First-principles data

Calculations on titanium monosilicide (#11) with MS-PBEl yield a DOS within ~0.4 eV of EF of 0.442 states/eV per atom. With DFT-r2SCAN, we obtain for NiCo3Si4 (#146) (remark: without LO-TO splitting) a highest phonon wavenumber at q = 0 (without LO–TO splitting) of 439 1/cm. Calculations on Ag2NiSnS4 (#42) with DFT-HSE06 yield a mean atomic volume of 22.9 Å³/atom. With HSE12s, we obtain for ZnPdP (#216) a DOS within ~0.2 eV of EF of 0.366 states/eV per atom and a mean carrier speed at the Fermi energy of 8.592 10⁵ m/s. With MACE-MPA-0 (machine-learned potential), we obtain for Ga3InN3As (#156) (remark: without LO-TO splitting) a highest phonon wavenumber at q = 0 (without LO–TO splitting) of 611 1/cm. Calculations on Y2ScInN4 (P4mm) (-1% biaxial strain in the (001) plane) with SCAN0 yield a theoretical electronic band gap of 2.45 eV. Calculations on Ir5Si (#65) with MS-B86bl yield a DOS within ~0.2 eV of EF of 0.798 states/eV per atom. Calculations on Ge2STe (#8) (+0.5% biaxial strain in the (001) plane) with DFT (LDA) yield an E_strain of 0.284 meV/atom and an average in-plane stress (tensile positive) of 0.389 GPa. Calculations on MgZrRuRh (#99) with rSCAN yield a DOS within ~0.2 eV of EF of 0.402 states/eV per atom and a mean carrier speed at the Fermi energy of 5.701 10⁵ m/s. Calculations on Ba3SrHf4O12 (#38) with DFT-PBEsol (remark: without LO-TO splitting) yield a highest phonon wavenumber at q = 0 (without LO–TO splitting) of 807 1/cm. Calculations on AlB3As4 (#160) with SevenNet-0 (machine-learned potential) yield a mean atomic volume of 15.8 Å³/atom. With r2SCAN+D3(BJ), we obtain for Mg2GeSiN4 (I-4) a static dielectric constant ε0 of 8.5.